Simulation summary

At the GGA-PBEsol level, Cu2GeMgSeTe3 (Cm, No. 8) (remark: doubtful: the gap is so narrow that the bands may be crossed or inverted) shows a theoretical E_gap of 0.12 eV.
At the GGA-PBEsol level, Ag2CuSbSe4 (I-42m) shows a formation enthalpy of -0.08 eV/atom.